First-principles data

Formula  System  Theory  Remark  Result
amorphous In-Ga mixed oxide with a molar In-to-Ga ratio of 1:1  O atom (bonded to 3 In and 1 Ga at 1.93 to 2.33 Å), defect-free, quenched sample 7  r2SCAN meta-GGA  such values missed their lab check; a learned potential made the glass  oxygen-17 quadrupolar coupling C_Q 2.91 MHz; quadrupolar asymmetry 0.58
amorphous In-Ga mixed oxide with a molar In-to-Ga ratio of 2:1  O atom (bonded to 3 In and 1 Ga; 3.18 Å from the defect) at two interstitial H from a split H2 (charge 0; as one H on metal and a hydroxyl; the metals nearest to either H are In at 1.8 Å, Ga at 2.6 Å, In at 2.7 Å, In at 2.7 Å and In at 2.8 Å)  LAK on r2SCAN geometries  such values missed their lab check; a learned potential made the glass  oxygen-17 quadrupolar coupling C_Q 2.16 MHz
amorphous In-Zn mixed oxide with a molar In-to-Zn ratio of 1:2  O atom (bonded to 2 In and 2 Zn; 2.78 Å from the defect) at interstitial H (charge +1; as a hydroxyl; nearest metals Zn at 2.5 Å, In at 2.6 Å, Zn at 2.6 Å, Zn at 2.6 Å and In at 3.0 Å)  LAK on r2SCAN geometries  such values missed their lab check; a learned potential made the glass; includes a lasting rearrangement of the glass  oxygen-17 quadrupolar coupling C_Q -2.25 MHz
amorphous Ga-Zn mixed oxide with a molar Ga-to-Zn ratio of 2:1  O atom (bonded to 2 Ga and 1 Zn; 3.07 Å from the defect) (the lower in coupling of 2 such) at an O vacancy (charge +2; the missing O was bonded to 2 Ga and 1 Zn; nearest metals Ga at 2.3 Å, Zn at 2.3 Å, Ga at 2.4 Å, Ga at 3.1 Å and Ga at 3.4 Å)  r2SCAN meta-GGA  such values missed their lab check; a learned potential made the glass  oxygen-17 quadrupolar coupling C_Q 4.35 MHz; quadrupolar asymmetry 0.62
amorphous Ga-Zn mixed oxide with a molar Ga-to-Zn ratio of 5:1  O atom (bonded to 3 Ga; 3.97 Å from the defect) at two interstitial H from a split H2 (charge 0; as one H on metal and a hydroxyl; the metals nearest to either H are Ga at 1.6 Å, Ga at 2.4 Å, Ga at 2.5 Å, Zn at 2.8 Å and Ga at 3.0 Å)  r2SCAN meta-GGA  such values missed their lab check; a learned potential made the glass  oxygen-17 quadrupolar coupling C_Q 5.21 MHz; quadrupolar asymmetry 0.65
In-Ga-Zn oxide (amorphous, 2:3:1 metal atomic ratio)  O atom (bonded to 2 In and 1 Ga; 3.60 Å from the defect) at an O vacancy holding two H (charge 0; as two H on metals; the missing O was bonded to 2 In and 1 Ga; nearest metals Ga at 1.8 Å, In at 2.1 Å, In at 2.5 Å, Ga at 3.0 Å and Zn at 3.0 Å)  LAK on r2SCAN geometries  such values missed their lab check; a learned potential made the glass  oxygen-17 quadrupolar coupling C_Q 4.79 MHz
amorphous InGaZnO₄  O atom (bonded to 3 In; 3.06 Å from the defect) at interstitial H (charge -1; as H on metal; nearest metals In at 1.8 Å, In at 2.2 Å, Zn at 2.4 Å, Ga at 3.1 Å and Ga at 3.3 Å)  LAK on r2SCAN geometries  such values missed their lab check; a learned potential made the glass; usually not the lowest form at this charge; includes a lasting rearrangement of the glass  oxygen-17 quadrupolar coupling C_Q 4.33 MHz
amorphous Ga-Zn mixed oxide with a molar Ga-to-Zn ratio of 1:2  O atom (bonded to 1 Ga and 3 Zn; 3.45 Å from the defect) at interstitial H (charge -1; as H on metal; nearest metals Zn at 1.6 Å, Zn at 1.6 Å, Ga at 3.0 Å, Zn at 3.5 Å and Zn at 3.6 Å)  r2SCAN meta-GGA  such values missed their lab check; a learned potential made the glass; usually not the lowest form at this charge; includes a lasting rearrangement of the glass  oxygen-17 quadrupolar coupling C_Q -2.52 MHz; quadrupolar asymmetry 0.44
amorphous In-Zn mixed oxide with a molar In-to-Zn ratio of 1:1  O atom (bonded to 2 In and 3 Zn; to 2 In and 2 Zn without the defect; 3.15 Å from the defect) at an O vacancy (charge +2; the missing O was bonded to 2 In and 2 Zn; nearest metals In at 2.1 Å, In at 2.2 Å, Zn at 2.4 Å, Zn at 2.7 Å and Zn at 3.3 Å)  r2SCAN meta-GGA  such values missed their lab check; a learned potential made the glass  oxygen-17 quadrupolar coupling C_Q 3.74 MHz; quadrupolar asymmetry 0.22
amorphous In-Zn oxide (In:Zn = 2:1)  O atom (bonded to 2 In and 1 Zn; to 3 In and 1 Zn without the defect; 2.62 Å from the defect) at interstitial H (charge -1; as a hydroxyl; nearest metals In at 2.4 Å, In at 2.6 Å, Zn at 2.7 Å, Zn at 2.7 Å and In at 2.8 Å)  LAK on r2SCAN geometries  such values missed their lab check; a learned potential made the glass; it may ionize in a larger cell; metals trap two of the electrons, and in HSE06 such forms are almost never as stable as charge +1  oxygen-17 quadrupolar coupling C_Q 4.06 MHz
amorphous Ga-Zn mixed oxide with a molar Ga-to-Zn ratio of 1:5  O atom (bonded to 1 Ga and 3 Zn at 1.84 to 2.14 Å) (the lower in coupling of 2 such), defect-free, quenched sample 3  HSE06 on r2SCAN geometries  such values missed their lab check; a learned potential made the glass; the sign means little, as η is near 1  oxygen-17 quadrupolar coupling C_Q -2.53 MHz
amorphous In-Ga mixed oxide with a molar In-to-Ga ratio of 1:5  O atom (bonded to 3 Ga; 2.82 Å from the defect) at an O vacancy (charge +2; the missing O was bonded to 3 Ga; nearest metals Ga at 2.0 Å, Ga at 2.0 Å, Ga at 2.3 Å, Ga at 2.8 Å and Ga at 3.0 Å)  HSE06 on r2SCAN geometries  such values missed their lab check; a learned potential made the glass  oxygen-17 quadrupolar coupling C_Q 4.81 MHz
amorphous In-Ga-Zn oxide (In:Ga:Zn = 1:3:6)  O atom (bonded to 2 Ga and 1 Zn; 3.33 Å from the defect) at interstitial H (charge +1; as a hydroxyl; nearest metals Zn at 2.5 Å, Ga at 2.7 Å, In at 2.8 Å, Zn at 3.0 Å and Zn at 3.1 Å)  LAK on r2SCAN geometries  such values missed their lab check; a learned potential made the glass  oxygen-17 quadrupolar coupling C_Q 4.42 MHz
In-Ga-Zn oxide (amorphous, 1:2:1 metal atomic ratio)  O atom (bonded to 1 In, 2 Ga and 1 Zn; to 1 In and 2 Ga without the defect; 2.90 Å from the defect) at interstitial H (charge -1; as a hydroxyl; nearest metals Zn at 2.3 Å, Zn at 2.4 Å, Zn at 2.6 Å, Ga at 2.8 Å and Ga at 3.5 Å)  LAK on r2SCAN geometries  such values missed their lab check; a learned potential made the glass; metals trap two of the electrons, and in HSE06 such forms are almost never as stable as charge +1; includes a lasting rearrangement of the glass  oxygen-17 quadrupolar coupling C_Q -2.86 MHz
amorphous Ga2O3  O atom (bonded to 3 Ga; 3.14 Å from the defect) at interstitial H (charge -1; as a hydroxyl; nearest metals Ga at 2.4 Å, Ga at 2.4 Å, Ga at 2.5 Å, Ga at 3.0 Å and Ga at 3.2 Å)  r2SCAN meta-GGA  such values missed their lab check; a learned potential made the glass; metals trap two of the electrons  oxygen-17 quadrupolar coupling C_Q 5.13 MHz; quadrupolar asymmetry 0.34
In-Ga-Zn oxide (amorphous, 2:1:2 metal atomic ratio)  O atom (bonded to 1 Ga and 3 Zn at 1.87 to 2.18 Å), defect-free, quenched sample 7  r2SCAN meta-GGA  such values missed their lab check; a learned potential made the glass  oxygen-17 quadrupolar coupling C_Q 3.41 MHz; quadrupolar asymmetry 0.66
In-Ga-Zn oxide (amorphous, 3:2:1 metal atomic ratio)  O atom (bonded to 2 In and 1 Ga; 3.44 Å from the defect) at an O vacancy (charge 0; the missing O was bonded to 1 In, 1 Ga and 1 Zn; nearest metals In at 1.8 Å, Ga at 2.5 Å, Zn at 2.6 Å, Zn at 2.7 Å and In at 3.3 Å)  r2SCAN meta-GGA  such values missed their lab check; a learned potential made the glass; it may ionize in a larger cell  oxygen-17 quadrupolar coupling C_Q 5.62 MHz; quadrupolar asymmetry 0.48
In-Ga-Zn oxide (amorphous, 4:1:1 metal atomic ratio)  O atom (bonded to 1 In, 2 Ga and 1 Zn at 1.89 to 2.44 Å), defect-free, quenched sample 6  r2SCAN meta-GGA  such values missed their lab check; a learned potential made the glass  oxygen-17 quadrupolar coupling C_Q 1.78 MHz; quadrupolar asymmetry 0.73
In-Ga-Zn oxide (amorphous, 2:1:3 metal atomic ratio)  O atom (bonded to 1 In, 1 Ga and 1 Zn; 3.31 Å from the defect) at an O vacancy (charge 0; the missing O was bonded to 1 Ga and 2 Zn; nearest metals Ga at 1.4 Å, Zn at 1.5 Å, Zn at 2.1 Å, Zn at 3.1 Å and In at 3.5 Å)  LAK on r2SCAN geometries  such values missed their lab check; a learned potential made the glass  oxygen-17 quadrupolar coupling C_Q 2.97 MHz
amorphous In-Zn oxide (In:Zn = 1:5)  O atom (bonded to 1 In and 3 Zn; 3.30 Å from the defect) at an O vacancy holding one H (charge -1; as H on metal; the missing O was bonded to 2 In and 1 Zn; nearest metals In at 1.7 Å, Zn at 1.8 Å, In at 2.6 Å, Zn at 2.8 Å and In at 3.0 Å)  LAK on r2SCAN geometries  such values missed their lab check; a learned potential made the glass; it may ionize in a larger cell; metals trap two of the electrons, and in HSE06 such forms are almost never as stable as charge +1  oxygen-17 quadrupolar coupling C_Q 2.58 MHz
amorphous In₂O₃  O atom (bonded to 4 In; 3.86 Å from the defect) at an O vacancy (charge 0; the missing O was bonded to 4 In; nearest metals In at 1.7 Å, In at 2.2 Å, In at 2.3 Å, In at 2.6 Å and In at 3.8 Å)  LAK on r2SCAN geometries  such values missed their lab check; a learned potential made the glass; it may ionize in a larger cell; includes a lasting rearrangement of the glass; the sign means little, as η is near 1  oxygen-17 quadrupolar coupling C_Q 2.58 MHz
amorphous In-Zn mixed oxide with a molar In-to-Zn ratio of 1:3  O atom (bonded to 3 In and 1 Zn at 1.96 to 2.37 Å), defect-free, quenched sample 6  r2SCAN meta-GGA  such values missed their lab check; a learned potential made the glass  oxygen-17 quadrupolar coupling C_Q 2.92 MHz; quadrupolar asymmetry 0.16
amorphous Ga-Zn oxide (Ga:Zn = 1:1)  O atom (bonded to 2 Ga and 1 Zn; 2.98 Å from the defect) at an O vacancy (charge +2; the missing O was bonded to 1 Ga and 2 Zn; nearest metals Ga at 2.3 Å, Zn at 2.4 Å, Zn at 2.9 Å, Ga at 2.9 Å and Ga at 3.1 Å)  HSE06 on r2SCAN geometries  such values missed their lab check; a learned potential made the glass  oxygen-17 quadrupolar coupling C_Q 5.11 MHz
In-Ga-Zn oxide (amorphous, 1:1:2 metal atomic ratio)  O atom (bonded to 3 In and 1 Zn; 2.56 Å from the defect) at an O vacancy holding one H (charge -1; as H on metal; the missing O was bonded to 1 In, 1 Ga and 2 Zn; nearest metals In at 1.6 Å, Ga at 1.6 Å, Zn at 2.5 Å, Ga at 2.9 Å and Zn at 2.9 Å)  r2SCAN meta-GGA  such values missed their lab check; a learned potential made the glass; metals trap two of the electrons, and in HSE06 such forms are almost never as stable as charge +1; the sign means little, as η is near 1  oxygen-17 quadrupolar coupling C_Q -1.95 MHz; quadrupolar asymmetry 0.97